At the HSE06 level, RhPtNi2Cu4 (Fmm2) shows a cell volume per atom of 12.7 Å³ per atom. According to r2SCAN+rVV10, InGeCrF6 (P3) (+0.75% uniaxial strain parallel to [11-20]) has a minimum optical phonon frequency ω_min at the Γ point (imaginary modes negative) of 56.71 cm⁻¹. At the LDA level, Sr4ZnTl (P4/mmm) (remark: doubtful: it includes the strain energy of another functional's geometry) shows an enthalpy of formation of -0.22 eV/atom. According to r2SCAN+SOC, Ti2GaC (R3m) has an enthalpy of formation of -0.86 eV/atom. At the PBEsol level, Ni2Ag3 (R-3m) shows a minimum optical phonon frequency ω_min at the Γ point (imaginary modes negative) of 54.99 cm⁻¹. At the PBEsol level, Sc2ZnAl (P4/mmm) (+3% biaxial strain parallel to (110), zero out-of-plane strain) (remark: without LO-TO splitting) shows a highest phonon wavenumber at q = 0 (without LO–TO splitting) of 256 cm⁻¹. At the HSE06 level, Ba2SrCa3As6 (R32) shows a calculated VBM–CBM gap of 0.51 eV. According to r2SCAN+rVV10, Ag3ZrF7 (Cm) has a calculated VBM–CBM gap of 1.96 eV. According to MACE-MPA-0 (machine-learned potential), HfTa2Ru3 (P4/mmm) (remark: doubtful: the cell is unstable against strain in DFT) has an elastic constant C44 of 49.39 GPa and a polycrystalline Poisson's ratio ν (Hill average) of 0.457. At the MACE-MPA-0 (machine-learned potential) level, Be3Mg3S5Te (P3m1) (remark: without LO-TO splitting) shows a highest phonon wavenumber at q = 0 (without LO–TO splitting) of 562 cm⁻¹. At the LDA level, Ca2MgS3 (P-3m1) (remark: doubtful: it includes the strain energy of another functional's geometry) shows an enthalpy of formation of -2.07 eV/atom. According to evGW0@r2SCAN, Al5P4Sb (I-4m2) has a calculated lowest direct band-gap energy E_dir of 1.849 eV.